Computed values

We ran r²SCAN+rVV10 + harmonic transition-state theory on rescaled r²SCAN geometries and vibrations on Cl migration by the interstitial mechanism in V (Im-3m) (under 1 bar of Cl2, as if the solution stayed dilute and no compound formed) (remark: not checked against measurements; run without spin, though r2SCAN would give the crystal moments) and found that its log₁₀ of the permeability Φ (atoms m⁻¹ s⁻¹) at 100 °C is -0.4, its log₁₀ of the permeability Φ (atoms m⁻¹ s⁻¹) at 400 °C is 7.5 and its log₁₀ of the permeability Φ (atoms m⁻¹ s⁻¹) at 800 °C is 11.3. We ran HSE06 ΔSCF on r²SCAN+rVV10 geometries on a C atom (in C5HF6O2; bonded to H and 2 C) of reacted hexafluoroacetylacetone (enol) (split into C5HF6O2 (on Hf) and H (on O)) on hydroxylated m-HfO2(-111) surface with terminal OH, bridging OH and H2O coverages of 2.3, 2.3 and 2.3 nm⁻² (surface coverage 0.76 nm⁻²) (remark: its lab check passed, but had no case like this; other products may be lower) and found that its BE(C 1s) relative to E_vac of the surface prior to adsorption (single-line experimental calibration) is 289.80 eV. We ran RPBE//rev-vdW-DF2 on the reaction Al(CH3CH(CH2)CH3)3* → Al(CH3CH(CH2)CH3)2* + CH3CH(CH2)CH3* on Al-terminated Ni2Al3(10-11) and found that its transition-state level on the energy profile, with the gas-phase reactant as zero is 0.30 eV. We ran r²SCAN+rVV10 on the band of the bend of CH bonded to two C and Ru (mixed with the C-C stretch of CH bonded to two C and Ru; wag of CH2 bonded to two C; the highest in wavenumber of 8 such; 2 modes per cell) at the reacting site after the step Ru(chd)(CO)3 → Ru(chd)(CO)2* + CO (chd = 1,3-cyclohexadiene) on hydroxylated (101) face of α-cristobalite SiO2 with 4.9 OH nm⁻² present as single silanols (in-plane cell area of 1.6 nm²) (remark: such values missed their lab check in r2SCAN+rVV10; the product may have lower forms) and found that its intensity-weighted band centre (harmonic) is 1419 cm⁻¹ and its harmonic frequency of the deuterated isotopologue (D replacing H) is 1292 cm⁻¹. We ran r²SCAN+rVV10 on La-substituted polar orthorhombic HfO2 with La on 12.5% of cation sites and 3.12% of the O sites vacant to compensate it (polar-phase (111) in-plane lattice, ε_∥ = +2%, this phase in its lowest-energy epitaxial orientation, single quasirandom Hf28La4O62 supercell) (remark: the best-oriented polar phase is strongly distorted) and found that its effective coordination number around La is 7.3, its mean interatomic distance from La to its bonded neighbors is 2.454 Å, its effective coordination number around Hf is 6.4, its mean interatomic distance from Hf to its bonded neighbors is 2.133 Å, its effective coordination number around O is 3.2 and its mean interatomic distance from O to its bonded neighbors is 2.146 Å. When joint attack of aqueous HF and H3O⁺ on cluster-modeled low-k organosilicate (Si(CH3)2(OH)-OSi(OH)3) with Si-O bond rupture (3 additional explicit water molecules, 1 M preassociated etchant, direct pathway without adduct formation) is calculated with PBE0-D3(BJ)/SMD//B3LYP-D4 (remark: this method missed its lab check), the per-bond log10 TST rate (rate in s⁻¹) for 1 M preassociated etchant at T = 25 °C is -0.9. We ran r²SCAN+rVV10 on the reaction S-S + HCl → S-Cl + H-S of one molecule with one S-S bond in amorphous GeS2 (at one 2.06 Å bond picked as typical, with the attacked S bonded to 1 S and 1 Ge, and the leaving S to 1 S and 1 Ge at an angle of 95° to the bond, at the transition state) (remark: a learned potential made the glass; other bonds change too; the highest of 2 saddles) and found that its imaginary frequency ν‡ with the rest of the glass network frozen is 899 cm⁻¹, its distance between the attacked and leaving S atoms is 2.73 Å, its internuclear distance r between the attacked sulfur and the chlorine of the attacking molecule is 2.11 Å, its d(Cl_molecule–H_transferred) is 3.17 Å and its distance between the leaving S and the transferred H is 1.84 Å. We ran r2SCAN on a Zn atom (bonded to 4 O; 3.60 Å from the defect) at an O vacancy (charge 0; the missing O was bonded to 1 Ga and 3 Zn; nearest metals Zn at 1.5 Å, Zn at 1.6 Å, Zn at 1.6 Å, Ga at 2.6 Å and Zn at 3.2 Å) in amorphous Ga-Zn oxide (Ga:Zn = 1:5) (remark: such values missed their lab check; a learned potential made the glass) and found that its QCC C_Q for Zn-67 is -15.5 MHz and its η (EFG) is 0.59. When Y on Ge's site next to interstitial H in alpha-quartz GeO2 (P3121) (charge 0, C1 symmetry, local vibrational mode: the 4th highest of 4, mostly of atoms other than the defect's H, in a phonon gap) is calculated with r2SCAN (remark: its lab check passed, but had no case like this), the ν_harm is 381 cm⁻¹, the harmonic frequency with the defect's H replaced by D is 372 cm⁻¹ and the harmonic wavenumber after ¹⁶O → ¹⁸O isotopic substitution of one oxygen atom 0.98 Å from the defect's hydrogen is 367 cm⁻¹. When the entrance-channel complex of the protolysis RhCl(PF3)2(g) + HN(CH3)2(g) → Rh(N(CH3)2)(PF3)2(g) + HCl(g) (calculated as a singlet) is calculated with ωB97X-D3(BJ), the rhodium–chlorine distance for the bond that the reaction cleaves is 2.34 Å, the MBO(Rh–Cl) for the bond broken during the reaction is 0.72, the hydrogen–nitrogen distance for the bond that the reaction cleaves is 1.02 Å, the MBO(H–N) for the bond broken during the reaction is 0.92, the Rh-N bond distance (bond that forms during the reaction) is 2.15 Å and the Rh-N Mayer bond order (bond formed by the reaction) is 0.42. When the band of the skeletal bend at C bonded to O and Ru (mixed with the skeletal bend at Ru bonded to C and 9 Ru; 4 modes per cell) at the reacting site after the step W(CO)5* → W(CO)4* + CO* (earlier: W(CO)6 dissociates at its bond to CO) on bare Ru(0001) surface (in-plane cell area of 1.0 nm²) is calculated with PBEsol (remark: such values missed their lab check in r2SCAN+rVV10; the product may have lower forms), the intensity-weighted band centre (harmonic) is 408 cm⁻¹. When a pair made of Pt at a substitutional site and S at a substitutional site in Si (total magnetic moment 1 μB for q = -1 and 0 μB for q = -2, metastable configuration at q = -1) is calculated with r²SCAN + one-dimensional multiphonon theory with HSE06 coupling (remark: it has rearranged away from the named sites; one charge is never the lowest (negative U); from an extrapolated curve; other routes probably dominate; such values missed their lab check badly, and real capture can be far faster), the direct MPE electron capture cross section at 300 K (initial charge -1) is 1e-20 cm² and the direct nonradiative multiphonon hole capture cross section at T = 300 K, initial charge state -2 is 2e-15 cm². When an N vacancy plus F close to the interface between SiO2 and a polar face of GaN (interface 1 (SiO2 on Ga-polar GaN(0001)), 3.9 Å into the GaN) is calculated with r2SCAN (remark: one site in one model; a metastable level in HSE06; the same calculation in HSE06 missed its lab check), the E(+2/+1) − E_V, with E_V of GaN is 2.12 eV and the E(+1/0) − E_V, with E_V of GaN is 1.77 eV. We ran HSE06 on C substituting for As in ordered AlSb0.125As0.875 (F-43m) (ordered alloy, 24g site, CN = 4 (Al), mean bond 2.47 Å) and found that its shortest C–Al bond length, q = -1 is 2.02 Å and its C displacement from the ideal lattice site, charge state -1 is 0.01 Å. When Sc_Si at the Si core of the 30° Shockley partial dislocation in SiC (F-43m) (Burgers vector 1/6⟨112⟩, line along ⟨110⟩, glide plane (111), core structure: glide set, with its core atoms paired along the line, one defect per 12.3 Å of line) is calculated with r2SCAN (remark: this method missed its lab check in Si), the defect–dislocation binding energy at E_F = E_V + 0.49 eV, positive for attraction is 2.29 eV and the defect–dislocation binding energy at E_F = E_V + 1.72 eV, positive for attraction is 1.15 eV. When the Zn-doped Σ9 (114)[1-10] symmetric tilt grain boundary in fcc Ir (replacing Ir, 0.8 solute atoms per nm²) is calculated with PBEsol + Landauer transport (remark: the same calculation in r2SCAN missed its lab check on pure metals' clean boundaries; a lower structure may exist; may not be converged), the RA_doped − RA_clean is 0.026 fΩ m², the RA product is 0.569 fΩ m², the mean electron reflectivity is 54.0 % and the G/A (Landauer) is 0.9486 ×10¹⁵ S/m².